DFT results

When an O atom (bonded to 3 In and 1 Ga; 3.28 Å from the defect) at an O vacancy (charge 0; the missing O was bonded to 1 In, 1 Ga and 1 Zn; nearest metals Zn at 1.5 Å, Ga at 1.7 Å, In at 2.1 Å, Ga at 2.9 Å and Zn at 3.5 Å) in amorphous 2:1:1 indium-gallium-zinc oxide is calculated with LAK on r2SCAN geometries (remark: such values missed their lab check; a learned potential made the glass), the ¹⁷O quadrupolar coupling constant C_Q is -2.18 MHz.

When an O atom (bonded to 1 In, 1 Ga and 2 Zn at 1.94 to 2.17 Å) in amorphous 3:2:1 indium-gallium-zinc oxide (defect-free, quenched sample 1) is calculated with LAK on r2SCAN geometries (remark: such values missed their lab check; a learned potential made the glass; the sign means little, as η is near 1), the ¹⁷O quadrupolar coupling constant C_Q is 3.32 MHz.

We ran HSE06 on r2SCAN geometries on an O atom (neighbours Ga at 1.88 Å (which has 4 O), Ga at 1.91 Å (4 O), Zn at 2.05 Å (4 O), Zn at 2.23 Å (4 O); 2.73 Å from the defect) at an O vacancy holding two H (charge 0; as two H on metals; the missing O was bonded to 2 Ga and 1 Zn; nearest metals Ga at 1.9 Å, Zn at 2.1 Å, Ga at 2.5 Å, Ga at 3.1 Å and Zn at 3.4 Å) in amorphous InGaZnO4 (remark: such values missed their lab check; a learned potential made the glass) and found that its ¹⁷O quadrupolar coupling constant C_Q is 4.24 MHz and its quadrupolar asymmetry is 0.35.

When an O atom (bonded to 2 In and 2 Zn at 1.99 to 2.23 Å) (the lower in coupling of 2 such) in amorphous indium-zinc oxide (1:2 In:Zn) (defect-free, quenched sample 1) is calculated with HSE06 on r2SCAN geometries (remark: such values missed their lab check; a learned potential made the glass), the ¹⁷O quadrupolar coupling constant C_Q is -2.13 MHz.

We ran r2SCAN with semicore states on an O atom (bonded to 5 In at 2.10 to 2.64 Å) in In₂O₃ (amorphous) (defect-free, quenched sample 2) (remark: such values missed their lab check; a learned potential made the glass) and found that its ¹⁷O quadrupolar coupling constant C_Q is 1.77 MHz.

When an O atom (bonded to 4 In; 3.56 Å from the defect) at interstitial H (charge +1; as a hydroxyl; nearest metals In at 2.5 Å, In at 2.6 Å, In at 2.8 Å, In at 2.9 Å and In at 2.9 Å) in amorphous indium-gallium oxide (3:1 In:Ga) is calculated with r2SCAN meta-GGA (remark: such values missed their lab check; a learned potential made the glass), the ¹⁷O quadrupolar coupling constant C_Q is -2.72 MHz and the quadrupolar asymmetry is 0.67.

When an O atom (bonded to 1 In and 3 Zn; 1.89 Å from the defect) at an O vacancy (charge +2; the missing O was bonded to 1 In and 3 Zn; nearest metals Zn at 2.0 Å, Zn at 2.3 Å, In at 2.6 Å, Zn at 2.7 Å and Zn at 3.3 Å) in amorphous indium-zinc oxide (1:3 In:Zn) is calculated with LAK on r2SCAN geometries (remark: such values missed their lab check; a learned potential made the glass), the ¹⁷O quadrupolar coupling constant C_Q is 2.20 MHz.

We ran HSE06 on r2SCAN geometries on an O atom (bonded to 1 In and 3 Zn; 2.68 Å from the defect) at interstitial H (charge +1; as a hydroxyl; nearest metals Zn at 2.4 Å, Zn at 2.5 Å, Zn at 2.6 Å, Zn at 2.6 Å and Zn at 2.7 Å) in amorphous indium-zinc oxide (1:5 In:Zn) (remark: such values missed their lab check; a learned potential made the glass; includes a lasting rearrangement of the glass) and found that its ¹⁷O quadrupolar coupling constant C_Q is 4.47 MHz.

We ran LAK on r2SCAN geometries on an O atom (bonded to 3 Ga; 3.26 Å from the defect) at interstitial H (charge -1; as a hydroxyl; nearest metals Ga at 2.4 Å, Ga at 2.5 Å, Ga at 2.9 Å, In at 3.1 Å and Ga at 3.3 Å) in amorphous 1:4:1 indium-gallium-zinc oxide (remark: such values missed their lab check; a learned potential made the glass; metals trap two of the electrons, and in HSE06 such forms are almost never as stable as charge +1) and found that its ¹⁷O quadrupolar coupling constant C_Q is 4.61 MHz.

When an O atom (bonded to 1 In and 2 Ga at 1.84 to 2.11 Å) in amorphous In-Ga-Zn oxide (In:Ga:Zn = 1:3:2) (defect-free, quenched sample 1) is calculated with HSE06 on r2SCAN geometries (remark: such values missed their lab check; a learned potential made the glass), the ¹⁷O quadrupolar coupling constant C_Q is 5.24 MHz.

When an O atom (bonded to 1 In, 2 Ga and 1 Zn; 3.65 Å from the defect) at interstitial H (charge +1; as a hydroxyl; nearest metals In at 2.3 Å, In at 2.6 Å, Zn at 2.6 Å, In at 2.6 Å and In at 2.8 Å) in amorphous In-Ga-Zn oxide (In:Ga:Zn = 4:1:1) is calculated with r2SCAN meta-GGA (remark: such values missed their lab check; a learned potential made the glass), the ¹⁷O quadrupolar coupling constant C_Q is 3.43 MHz and the quadrupolar asymmetry is 0.76.

When an O atom (bonded to 4 Ga; to 3 Ga without the defect; 3.73 Å from the defect) at an O vacancy holding two H (charge +2; as one H on metal and a hydroxyl; the missing O was bonded to 3 Ga; nearest metals Ga at 1.8 Å, Ga at 1.9 Å, Ga at 2.2 Å, Ga at 3.4 Å and Ga at 3.7 Å) in amorphous gallium-zinc oxide (5:1 Ga:Zn) is calculated with r2SCAN meta-GGA (remark: such values missed their lab check; a learned potential made the glass), the ¹⁷O quadrupolar coupling constant C_Q is 3.36 MHz and the quadrupolar asymmetry is 0.30.

We ran LAK on r2SCAN geometries on an O atom (bonded to 3 In; 3.99 Å from the defect) at an O vacancy (charge 0; the missing O was bonded to 2 In, 1 Ga and 1 Zn; nearest metals Ga at 1.5 Å, In at 1.9 Å, Zn at 2.0 Å, In at 2.6 Å and Ga at 3.0 Å) in amorphous 3:1:2 indium-gallium-zinc oxide (remark: such values missed their lab check; a learned potential made the glass) and found that its ¹⁷O quadrupolar coupling constant C_Q is 4.38 MHz.

We ran r2SCAN with semicore states on an O atom (bonded to 1 In and 3 Zn at 1.92 to 2.05 Å) in amorphous 2:1:2 indium-gallium-zinc oxide (defect-free, quenched sample 1) (remark: such values missed their lab check; a learned potential made the glass) and found that its ¹⁷O quadrupolar coupling constant C_Q is 1.56 MHz.

When an O atom (bonded to 3 In and 1 Zn at 1.99 to 2.27 Å) in amorphous In-Ga-Zn oxide (In:Ga:Zn = 3:1:1) (defect-free, quenched sample 4) is calculated with LAK on r2SCAN geometries (remark: such values missed their lab check; a learned potential made the glass), the ¹⁷O quadrupolar coupling constant C_Q is -3.10 MHz.

We ran HSE06 on r2SCAN geometries on an O atom (neighbours Zn at 1.88 Å (which has 3 O), Zn at 1.93 Å (5 O), Zn at 1.94 Å (4 O); 3.32 Å from the defect) at an O vacancy (charge 0; the missing O was bonded to 2 In and 2 Zn; nearest metals Zn at 1.7 Å, In at 2.0 Å, In at 2.1 Å, Zn at 2.4 Å and In at 3.2 Å) in amorphous In-Ga-Zn oxide (In:Ga:Zn = 1:1:2) (remark: such values missed their lab check; a learned potential made the glass) and found that its ¹⁷O quadrupolar coupling constant C_Q is 3.97 MHz and its quadrupolar asymmetry is 0.39.

We ran r2SCAN meta-GGA on an O atom (bonded to 3 Ga; to 1 In and 3 Ga without the defect; 3.47 Å from the defect) at interstitial H (charge +1; as a hydroxyl; nearest metals Ga at 2.3 Å, Ga at 2.4 Å, Ga at 2.5 Å, Ga at 2.8 Å and Ga at 3.4 Å) in amorphous indium-gallium oxide (1:5 In:Ga) (remark: such values missed their lab check; a learned potential made the glass; includes a lasting rearrangement of the glass; the sign means little, as η is near 1) and found that its ¹⁷O quadrupolar coupling constant C_Q is 2.13 MHz and its quadrupolar asymmetry is 1.

When an O atom (bonded to 2 Ga and 2 Zn at 1.88 to 2.19 Å) in amorphous In-Ga-Zn oxide (In:Ga:Zn = 1:3:6) (defect-free, quenched sample 3) is calculated with HSE06 on r2SCAN geometries (remark: such values missed their lab check; a learned potential made the glass), the ¹⁷O quadrupolar coupling constant C_Q is 2.01 MHz.

When an O atom (bonded to 4 In; 3.21 Å from the defect) at an O vacancy holding two H (charge +2; as one H on metal and a hydroxyl; the missing O was bonded to 3 In and 1 Zn; nearest metals In at 2.0 Å, Zn at 2.1 Å, In at 2.3 Å, In at 2.7 Å and Ga at 3.1 Å) in amorphous 4:2:3 indium-gallium-zinc oxide is calculated with LAK on r2SCAN geometries (remark: such values missed their lab check; a learned potential made the glass; the sign means little, as η is near 1), the ¹⁷O quadrupolar coupling constant C_Q is 1.68 MHz.

We ran LAK on r2SCAN geometries on an O atom (bonded to 3 Ga at 1.85 to 1.92 Å) in amorphous In-Ga oxide (In:Ga = 1:2) (defect-free, quenched sample 2) (remark: such values missed their lab check; a learned potential made the glass) and found that its ¹⁷O quadrupolar coupling constant C_Q is 5.25 MHz.

We ran LAK on r2SCAN geometries on an O atom (bonded to 3 Ga; 3.29 Å from the defect) (the lower in coupling of 2 such) at interstitial H (charge -1; as a hydroxyl; nearest metals Ga at 2.2 Å, Ga at 2.7 Å, Ga at 3.0 Å, Ga at 3.2 Å and Ga at 3.3 Å) in Ga₂O₃ (amorphous) (remark: such values missed their lab check; a learned potential made the glass; metals trap two of the electrons, and in HSE06 such forms are almost never as stable as charge +1; includes a lasting rearrangement of the glass) and found that its ¹⁷O quadrupolar coupling constant C_Q is 5.59 MHz.

We ran HSE06 on r2SCAN geometries on an O atom (bonded to 2 In and 1 Zn; 3.88 Å from the defect) at interstitial H (charge -1; as a hydroxyl; nearest metals Zn at 2.3 Å, Zn at 2.3 Å, Zn at 2.5 Å, In at 2.6 Å and Ga at 2.7 Å) in amorphous 5:1:6 indium-gallium-zinc oxide (remark: such values missed their lab check; a learned potential made the glass; it may ionize in a larger cell; metals trap two of the electrons, and in HSE06 such forms are almost never as stable as charge +1; includes a lasting rearrangement of the glass) and found that its ¹⁷O quadrupolar coupling constant C_Q is 4.34 MHz.

We ran HSE06 on r2SCAN geometries on an O atom (bonded to 2 In and 2 Zn at 1.94 to 2.18 Å) (the higher in coupling of 2 such) in amorphous In-Zn oxide (In:Zn = 1:1) (defect-free, quenched sample 2) (remark: such values missed their lab check; a learned potential made the glass) and found that its ¹⁷O quadrupolar coupling constant C_Q is 2.87 MHz.

We ran LAK on r2SCAN geometries on an O atom (bonded to 2 In and 2 Ga; 3.54 Å from the defect) at interstitial H (charge -1; as a hydroxyl; nearest metals In at 2.6 Å, In at 2.7 Å, In at 2.7 Å, In at 2.8 Å and In at 2.9 Å) in amorphous 10:1:1 indium-gallium-zinc oxide (remark: such values missed their lab check; a learned potential made the glass; it may ionize in a larger cell; metals trap two of the electrons, and in HSE06 such forms are almost never as stable as charge +1) and found that its ¹⁷O quadrupolar coupling constant C_Q is 1.64 MHz.